Computed values

Q: What does SevenNet-l3i5 (machine-learned potential) give for MgZnSe2 (P63mc)?
A: The wavenumber of the lowest-lying optical phonon at the Brillouin zone centre (negative if imaginary) is 34.93 1/cm.

Q: What does PET-OMat-S (machine-learned potential) give for SrAgNiAs₂ (I4̄m2, No. 119)?
A: The wavenumber of the lowest-lying optical phonon at the Brillouin zone centre (negative if imaginary) is 36.59 1/cm.

Q: What does MACE-MPA-0 (machine-learned potential) give for ZnSnO3 (C2/m)?
A: The wavenumber of the lowest-lying optical phonon at the Brillouin zone centre (negative if imaginary) is 71.80 1/cm.

Task: estimate the SevenNet-0 (machine-learned potential) result for In₂GaPAs₂ (P3m1, No. 156).
Answer: wavenumber of the lowest-lying optical phonon at the Brillouin zone centre (negative if imaginary) 41.24 1/cm

Q: What does PBE+D3(BJ) give for Cd2AsBr (R3m)?
A: The wavenumber of the lowest-lying optical phonon at the Brillouin zone centre (negative if imaginary) is 29.16 1/cm.

Q: What does EAM (force field) give for FeNi₂ (I4/mmm, No. 139)?
A: The wavenumber of the lowest-lying optical phonon at the Brillouin zone centre (negative if imaginary) is 183.1 1/cm.

Q: What does GGA-PBE give for TaNbAsP (Imm2)?
A: The wavenumber of the lowest-lying optical phonon at the Brillouin zone centre (negative if imaginary) is 152.1 1/cm.

Task: estimate the SevenNet-l3i5 (machine-learned potential) result for TaMoN2 (P-3m1).
Answer: wavenumber of the lowest-lying optical phonon at the Brillouin zone centre (negative if imaginary) 39.65 1/cm

Task: estimate the GGA-PBE result for AuCuSn₈ (C222, No. 21).
Answer: wavenumber of the lowest-lying optical phonon at the Brillouin zone centre (negative if imaginary) 29.62 1/cm

Q: What does GGA-PBEsol give for Hg₂AsI (R3m, No. 160)?
A: The wavenumber of the lowest-lying optical phonon at the Brillouin zone centre (negative if imaginary) is 17.19 1/cm.

Task: estimate the GGA-PBE result for Ga₂CS (R3m, No. 160).
Answer: wavenumber of the lowest-lying optical phonon at the Brillouin zone centre (negative if imaginary) 99.82 1/cm

Q: What does PET-OMAD-S (machine-learned potential) give for Be₃Cu (C2/m, No. 12)?
A: The wavenumber of the lowest-lying optical phonon at the Brillouin zone centre (negative if imaginary) is 134.5 1/cm.

Task: estimate the MACE-MPA-0+D3(BJ) (machine-learned potential) result for ordered Sn₀.₇₅Ge₀.₂₅Se₂ (P2/m, No. 10).
Answer: wavenumber of the lowest-lying optical phonon at the Brillouin zone centre (negative if imaginary) 28.21 1/cm

Q: What does MACE-MPA-0 (machine-learned potential) give for TiPtSi2 (Pmn21)?
A: The wavenumber of the lowest-lying optical phonon at the Brillouin zone centre (negative if imaginary) is 64.63 1/cm.

Task: estimate the rigid-ion Morse (force field) result for ZnTiO₃ (Pna2₁, No. 33) (remark: doubtful).
Answer: wavenumber of the lowest-lying optical phonon at the Brillouin zone centre (negative if imaginary) 58.85 1/cm

Q: What does PET-OMAD-S+D3(BJ) (machine-learned potential) give for In3Ga2P4As (Imm2)?
A: The wavenumber of the lowest-lying optical phonon at the Brillouin zone centre (negative if imaginary) is 46.16 1/cm.